Simulation summary

- amorphous WO3 slab with a surface OH density of 4.1 per nm², modeling the native oxide on tungsten, reaction [C2H3O2]* + Ru(EtCp)2 → EtCp* + [C2H3O2]Ru(EtCp) (Ru(EtCp)2 = bis(ethylcyclopentadienyl)ruthenium) at a full inhibitor layer of acetic acid (bound by AcOH + OH* → C2H3O2* + H2O; 3.4 per nm²), surface cell area 1.46 nm², p = 10 Pa: transition-state theory on r2SCAN+rVV10 (remark: not checked against measurements; from a constrained structure, not a true saddle; one patch of a glass that a learned potential made; with estimated vibrations) log10 of the prefactor of the reaction from the adsorbed state in s⁻¹ (250 °C) 13.2, log10 of the rate constant of the reaction from the adsorbed state in s⁻¹ (250 °C) -15.8
- a-Al2O3 with an OH site density of 7.2 sites/nm², tetrakis(dimethylamido)hafnium adsorbed on a full inhibitor layer of ethanol (bound by EtOH + OH* → C2H5O* + H2O; 5.4 per nm²), 1.11 nm² supercell: optB88-vdW//r2SCAN+rVV10 (remark: not checked against measurements; one patch of a glass that a learned potential made; the slab has a lower form) molecular adsorption energy (negative if bound) -1.06 eV
- bixbyite Dy2O3, point defect La_Dy, at the 8a Wyckoff position, CN = 6 (O), d_avg = 2.28 Å, growth conditions most favourable for incorporation, Δμ(La) = -7.53 eV, Δμ(Dy) = -7.83 eV, zero = pure element: r2SCAN with HSE06 band edges (remark: the defect may not keep this charge in a larger cell; the guest's 4f shell is frozen; not checked against measurements) formation energy with Fermi level at valence band top (charge -2) 11.49 eV
- the gas-phase dissociation ZnCl(OAc) → Zn(OAc) + Cl: B2GP-PLYP-D3(BJ)//ωB97X-D3(BJ) (remark: not checked against measurements) bond dissociation energy at 0 K 4.37 eV
- CoSi2 (Fm-3m, No. 225), point defect Sn_Co, Δμi ≤ 0 and vacancy E_f ≥ 0 as the only bounds on the rich limits, no limits from other compounds: PBEsol on r2SCAN geometries (remark: not checked against measurements) solution energy (Co-rich, Sn from bulk Sn) 4.06 eV, solution energy (Si-rich, Sn from bulk Sn) 2.32 eV
- gas-phase reaction Ru(CH2CHCH2)2(cod) → RuH(CH2CHCH2)(cod) + CH2CCH2, cod: 1,5-cyclooctadiene: r2SCAN-D4//ωB97M-V (remark: the same calculation in ωB97M-V missed its lab check on main-group barriers; the saddle lies below the separated products; a bond opens before this saddle, over an unknown barrier) activation enthalpy at 298 K (one step) 132.9 kJ/mol
- a single Ir adatom on Si(111), with one CH3 on each top Si atom, unreacted with the surface: rev-vdW-DF2 (remark: the same calculation in r2SCAN+rVV10 missed its lab check; may include a change of the surface itself; an atom lies within the surface; rests on an intact structure that is metastable against reacting with the surface) binding energy against the free atom (positive if bound) 3.89 eV
- gas-phase dissociation RhCp(CO)(PMe3) → RhCp(CO) + PMe3: ωB97M-V//ωB97X-D3(BJ) (remark: not checked against measurements; a ground state's spin is unsure) bond dissociation energy at 0 K 2.47 eV
- p(2×2) buckled-dimer model of the bare Si0.5Ge0.5(100) surface, one impact of a neutral 25 eV Ar atom, incident along the normal, on a line that passes 0.68 Å from Ge 4.4 Å below the top and 1.25 Å from Si 5.8 Å below the top, slab at 0 K, at the moment of the greatest force on the projectile: RPBE on r2SCAN geometries (remark: not checked against measurements; one trajectory, not a mean) potential energy (relative to the slab at rest and the projectile far away) 18.09 eV
- bare W(110) versus amorphous Si3N4 with surface densities of 4.3 nm⁻² NH2 and 4.3 nm⁻² NH, initial uptake of tricarbonyl(cycloheptatriene)molybdenum after the inhibitor (dimethylamino)trimethylsilane (100 Pa; a full layer wherever it stays), at 10 Pa precursor: transition-state theory on optB88-vdW//r2SCAN+rVV10 (no better than guessing on published processes) (remark: r2SCAN+rVV10 missed its lab check on sticking probabilities; first steps on ideal surfaces, not a film's selectivity; one patch of a glass that a learned potential made; the slab has a lower form; this approach missed its lab check on selectivity; uptake on W(110) is rough) log10 of the uptake rate on W(110) over that on Si3N4 (150 °C) -4.4, log10 of the uptake rate on W(110) over that on Si3N4 (250 °C) -4.1, log10 of the uptake rate on W(110) over that on Si3N4 (350 °C) -3.9
- amorphous indium gallium zinc oxide with an atomic ratio of In:Ga:Zn = 2:1:1, O atom (of a hydroxyl; neighbours Zn at 2.04 Å (which has 4 O), In at 2.14 Å (6 O), Ga at 2.18 Å (5 O); H at 1.022 Å; 1.02 Å from the defect) at interstitial H (charge +1; as a hydroxyl; nearest metals Zn at 2.4 Å, Ga at 2.5 Å, In at 2.6 Å, In at 2.7 Å and In at 2.7 Å), spectral broadening 1 eV, measured ZnO peak used as the energy calibration standard: LAK with a full core hole on r2SCAN geometries (remark: not checked against measurements; a learned potential made the glass) peak cross-section of the O K-edge absorption (1st of 2 peaks) 0.83 Mb, peak cross-section of the O K-edge absorption (2nd of 2 peaks) 1.44 Mb
- dissociation of adsorbed Al(CH3)Cl into adsorbed Al(CH3) and Cl on Cu(111): optB88-vdW//rev-vdW-DF2 (remark: this method puts whole depositions too far uphill) reaction energy (each species adsorbed separately) 0.27 eV
- slab model of the monoclinic ZrO2 (100) surface (P21/c, free-standing, 6 cation layers), H2O uptake: 2 per 28 Å² per face: r2SCAN+rVV10 (remark: not checked against measurements) change from the bulk in the spacing between cation layers 1 and 2 (counted from the surface, mean of both faces) 0.3 %, change from the bulk in the spacing between cation layers 2 and 3 (counted from the surface, mean of both faces) 0.0 %, change from the bulk in the spacing between cation layers 3 and 4 (counted from the surface, mean of both faces) -0.1 %
- amorphous In-Ga-Zn oxide (In:Ga:Zn = 5:1:3), Zn atom (bonded to 4 O; 3.89 Å from the defect) at an O vacancy (charge +2; the missing O was bonded to 2 In and 1 Zn; nearest metals Zn at 2.0 Å, In at 2.4 Å, In at 2.5 Å, In at 3.4 Å and In at 3.5 Å): DFT (r2SCAN) (remark: not checked against measurements; a learned potential made the glass; without the cell's charged background, about 0.2 eV higher per unit of positive charge; with the core hole its sign may differ) initial-state Zn 1s binding-energy shift (relative to its element's mean in the defect-free film) -0.16 eV, initial-state Zn 1s binding-energy shift (relative to the same atom without the defect) 0.09 eV
- amorphous In-Zn oxide (In:Zn = 1:3), O atom (bonded to 1 In and 3 Zn; 2.74 Å from the defect) at an O vacancy (charge 0; the missing O was bonded to 1 In and 3 Zn; nearest metals Zn at 1.6 Å, Zn at 1.8 Å, In at 1.9 Å, Zn at 3.1 Å and Zn at 3.2 Å): LAK on r2SCAN geometries (remark: such values missed their lab check; a learned potential made the glass; it may ionize in a larger cell) quadrupole coupling C_Q of ¹⁷O -1.95 MHz
- the gas-phase reaction Al(NEtMe)3 + NH3 → Al(NH2)(NEtMe)2 + HNEtMe: transition-state theory on ωB97M(2)//PBE0-D3(BJ) (remark: not checked against measurements; the saddle lies below the separated products; the reactants first form a complex; the barrier from the reactants' complex may be much higher) log10 of the rate per molecule in s⁻¹ under 100 Pa of the co-reactant (200 °C) 4.6, log10 of the rate per molecule in s⁻¹ under 100 Pa of the co-reactant (300 °C) 4.1, log10 of the rate per molecule in s⁻¹ under 100 Pa of the co-reactant (400 °C) 3.8
- gas-phase dissociation SiMeI2⁻ → SiMeI + I⁻: ωB97M-V//ωB97X-D3(BJ) (remark: not checked against measurements) dissociation energy at 0 K 1.54 eV
- m-phase HfO2 (P21/c) containing indium at 12.5% and tantalum at 12.5% of all cations, zero pressure, one Hf24In4Ta4O64 SQS: DFT (r2SCAN) (remark: not checked against measurements) computed band gap (counting any defect levels) 3.89 eV
- rhombohedral perovskite AlLaO3, point defect C_Al: r2SCAN with HSE06 band edges (remark: a further charge may be stable; this method missed its lab check) highest stable charge 1 e, lowest stable charge -1 e
- fluorinated β-Ga2O3(010), with 11.6 F per nm², reaction Ga(SCH3)* + F* + CH3SH(g) → Ga(SCH3)2* + HF(g) at a top Ga atom (originally bonded to 3 F and 2 O), 1.37 nm² cell: RPBE//r2SCAN+rVV10 (remark: not checked against measurements; a state may be metastable; the surface is metastable, as it has a lower form) reaction energy of the ligand's uptake 0.20 eV
- dissociation of adsorbed MoOCl into adsorbed MoCl and O on Mo(321): rev-vdW-DF2 Mo-O distance in the transition state (breaking bond) 2.59 Å, magnitude of the transition state's imaginary frequency (rigid slab) 94 cm-1, net Bader charge on the adsorbate in the transition state -1.39 e, zero-point correction to the forward barrier -0.02 eV
- gas-phase ion-pair formation e⁻ + tBuCHO → CH3C(CH2)(CH3)CHO⁺ (rearranged) + H⁻ + e⁻, parent molecule: 2,2-dimethylpropanal: B2GP-PLYP-D3(BJ)//ωB97X-D3(BJ) (remark: not checked against measurements) thermochemical threshold energy at 0 K 10.45 eV
- t-ZrO2:Y (P42/nmc) with 6.25% Y on the cation sublattice and 1.56% charge-compensating V_O on the O sublattice, in-plane lattice fixed to the polar phase's (001) plane at +1% biaxial strain, most stable orientation of this phase, one Zr30Y2O63 special quasirandom structure: DFT (r2SCAN) (remark: the same calculation in r2SCAN+rVV10 missed its lab check; the tetragonal cell has distorted in this method) energy relative to the polar Pca21 film 15.0 meV per formula unit
- tetragonal (P42/nmc) ZrO2:Al,F with Al at a cation-site fraction of 3.12% and F at an anion-site fraction of 1.56%, zero pressure, one Zr31AlO63F SQS: DFT (LDA) (remark: the same calculation in r2SCAN+rVV10 missed its lab check) mean static permittivity (at fixed strain) 37.5, lowest principal static permittivity (at fixed strain) 21.5, middle principal static permittivity (at fixed strain) 44.9, highest principal static permittivity (at fixed strain) 46.0
- Al(CH2CHCH2)(C2H5)2* dissociation into Al(CH2CHCH2)(C2H5)* and C2H5* on the Al/Ir-terminated IrAl(110) surface: RPBE//rev-vdW-DF2 activation barrier from the adsorbed reactant 0.08 eV, energy of the transition state relative to the gas-phase reactant -1.06 eV
- adsorbed CH2C(O)CHC(CH)O on Ru(10-11): r2SCAN+rVV10//rev-vdW-DF2 (remark: the same calculation in rev-vdW-DF2 missed its lab check) formation energy (against CH4(g), H2O(g) and H2(g)) 4.46 eV
- product complex in the MoO2(SiCl3)F + HF silylation channel of the gas-phase MoO2F2 + SiHCl3 reaction, in the singlet electronic state: ωB97M-V//ωB97X-D3(BJ) (remark: not checked against measurements) enthalpy at 298 K relative to the separated reactants 85.3 kJ/mol
- amorphous InGaZnO4 of low density (4.75 g/cm³), Zn atom (bonded to 4 O; 3.30 Å from the defect) at an O vacancy holding one H (charge +1; as H on metal; the missing O was bonded to 2 In and 1 Ga; nearest metals Ga at 1.7 Å, In at 2.1 Å, Zn at 3.3 Å, In at 3.4 Å and In at 3.6 Å): DFT (r2SCAN) (remark: such values missed their lab check; a learned potential made the glass; includes a lasting rearrangement of the glass) quadrupole coupling C_Q of ⁶⁷Zn -30.2 MHz, field-gradient asymmetry η 0.86
- aqueous conversion of [Ge(HO2)2(OH)4]²⁻ (octahedral, singlet, ligand bound by 2 O, protonated at O ×2) to [Ge(HO2)(O2)(OH)3]²⁻ (trigonal bipyramidal, singlet, ligand bound by 2 O, protonated at O), balanced by liquid water; ligand, in any protonation state: peroxide: r2SCAN-D4/SMD//B3LYP-D4 with no outer waters (remark: not checked against measurements) standard Gibbs energy change at 25 °C 14.2 kJ/mol
- B atom occupying an Ta site in amorphous Ru50Ta50, average over sites: PBEsol on r2SCAN geometries (remark: the same calculation in r2SCAN missed its lab check; a learned potential made the glass; some hops differ from the host atom's; only 1 site gave a value; sites were chosen for an easy hop of the host's atom) activation energy of the vacancy hop relative to Ta's own (barrier difference less binding) -0.48 eV
- RhCl(CO)(a) → RhCl(a) + CO(a) on the rhodium (111) surface: harmonic transition-state theory on rev-vdW-DF2 (remark: this method missed its lab check on barriers; an earlier saddle may be higher) log10 of the forward rate constant in s⁻¹ (200 °C) 7.5, log10 of the forward rate constant in s⁻¹ (300 °C) 8.4, log10 of the forward rate constant in s⁻¹ (400 °C) 9.0, log10 of the backward rate constant in s⁻¹ (300 °C, per site at unit coverages) 12.2
- C (Fd-3m, No. 227), point defect F_C, charge 0, spin 3/2, about C3v symmetry, nucleus: F with 1 C at 1.35 Å, part of the defect, 2.02 Å from the atom with the most spin: r2SCAN on HSE06 geometries (remark: a state with opposed spins is lower; not HSE06's ground state; in a test radical the isotropic part was over 25% off the all-electron value) isotropic ¹⁹F hyperfine coupling a 983 MHz, axial ¹⁹F hyperfine coupling b (A∥ = a + 2b) -30.5 MHz